DFT results

C6H2B2Cl2Se4 (#2) by r2SCAN+D3(BJ) → volume 19.1 Å³ per atom
BaCr2O5 (#59) by r2SCAN → lowest optical phonon at the zone centre (negative if imaginary) 51.88 cm⁻¹
Cd3Be2Se4Te (#160) by HSE06 → calculated band gap 0.92 eV
Ta2Fe3Al (#123) by LDA → magnetic moment 0.15 μB per atom
Y3PBi2 (#164) by vdW-DF → density of states within about 0.2 eV of the Fermi level 0.195 states/eV per atom
digallium pentatelluride (#15) by rVV10 → electron effective mass 0.31 electron masses
CeRu2As2 (I4/mmm), +2% biaxial strain in the (001) plane by HSE06 → calculated band gap 0.00 eV
Cd2SSe (#141) by PBEsol → volume 21.1 Å³ per atom